Calculated properties

Compound, Symmetry, System, Functional, Result
fluorite-type In2Pt, -, [110]–[001] shear strain: +4.5%, r2SCAN, D(E) averaged from about 0.2 eV below to about 0.2 eV above E_F 0.364 states/eV per atom; average electron speed at the Fermi level 11.74 10⁵ m/s; strain-induced change in total energy 4.143 meV/atom; shear component of the stress tensor 1.420 GPa
Mo3NbTa, #160, -, LAK, D(E) averaged from about 0.2 eV below to about 0.2 eV above E_F 0.453 states/eV per atom
Ag2Sc3Mg, #123, -, HSE06, D(E) averaged from about 0.2 eV below to about 0.2 eV above E_F 0.591 states/eV per atom
MgSbS, #31, -, AM05, D(E) averaged from about 0.2 eV below to about 0.2 eV above E_F 0.287 states/eV per atom